First-principles data

[r2SCAN+rVV10 with HSE06 band edges] bcc Ta(100) deposited on tetragonal TeO2(101) (remark: this method failed a lab check: a barrier's change between two metals on one substrate): electron barrier = 1.74 eV, hole barrier = 2.38 eV
[r2SCAN+rVV10 with HSE06 band edges] B2 TiTc(100) deposited on tetragonal GeO2(100) (remark: this method failed a lab check: a barrier's change between two metals on one substrate): electron barrier = -0.01 eV, hole barrier = 3.76 eV
[r2SCAN+rVV10 with HSE06 band edges] W(110)–Li2SiO3(100) interface: electron barrier = 2.61 eV
[r2SCAN+rVV10 with HSE06 band edges] monolayer α-In2Se3 (tetrahedral In down) on Ti2CCl2 (remark: this method failed a lab check: a barrier's change between two contacts, against spectra): electron barrier = 0.73 eV, hole barrier = 0.808 eV
[r2SCAN with HSE06 band edges] Lu5Si3 on Si(001), with segregated La (remark: this method failed its lab check): electron barrier = 0.26 eV, hole barrier = 0.86 eV
[r2SCAN+rVV10 with HSE06 band edges] ML α-In2Se3 (octahedral In down) contacted by VSe2 (remark: this method failed a lab check: a barrier's change between two contacts, against spectra): electron barrier = 0.009 eV, hole barrier = 1.528 eV
[r2SCAN with HSE06 band edges] La on In2AsP(001) (remark: this method failed a lab check: a barrier's change between two contacts on one III–V crystal; this method failed a lab check: a barrier's change between two nitrides or other such compounds on Si or Ge): electron barrier = -0.45 eV, hole barrier = 1.20 eV
[r2SCAN with hybrid band edges] amorphous LaPO4 on Ge (remark: a learned potential made the glass; this method failed its lab check): electron barrier = 3.884 eV, hole barrier = 2.993 eV
[r2SCAN+rVV10 with HSE06 band edges] Al(111) on TeO2(101) (paratellurite structure) (remark: the interface didn't stay intact): electron barrier = 2.24 eV
[r2SCAN+rVV10 with HSE06 band edges] Nb(110) on Si2N2O(010) (sinoite structure): electron barrier = 3.60 eV
[r2SCAN+rVV10 with HSE06 band edges] ML SnS contacted by Ta(110) (remark: the sheet didn't stay whole; this method failed a lab check: a barrier's change between two contacts, against spectra): electron barrier = 1.095 eV, hole barrier = 1.042 eV
[r2SCAN+rVV10 with HSE06 band edges] fcc Pt(110) deposited on tetragonal ZnCN2(110) (remark: this method failed a lab check: a barrier's change between two metals on one substrate): electron barrier = 2.80 eV, hole barrier = 2.12 eV
[r2SCAN with hybrid band edges] GaN with a Ba0.6Zr0.4O1.4 overlayer (remark: a learned potential made the glass; this method failed a lab check: barrier for electrons): electron barrier = 1.749 eV
[r2SCAN+rVV10 with HSE06 band edges] MAX-phase Ti2AlN(0001) deposited on chalcopyrite ZnSnSb2(110) (remark: this method failed a lab check: a barrier's change between two metals on one substrate): electron barrier = 0.19 eV, hole barrier = 0.18 eV
[r2SCAN+rVV10 with HSE06 band edges] ML SnO contacted by Sb(0001) (remark: this method failed a lab check: a barrier's change between two contacts, against spectra): electron barrier = 1.777 eV, hole barrier = 2.211 eV
[r2SCAN with HSE06 band edges] RuZn3 on a Si(110) substrate (remark: this method failed its lab check): electron barrier = 0.58 eV, hole barrier = 0.54 eV